{"formula": "NiTa2F12", "sg": "P-1", "xc": "rVV10", "softest optical mode frequency at q = 0 (negative if unstable) [cm-1]": 65.03}